Zr2TeSe3, sheet by PW91 (remark: doubtful: it includes the strain energy of another functional's geometry) -> mixing energy relative to isostructural ZrTe2 and ZrSe2 sheets 8.857 meV atom⁻¹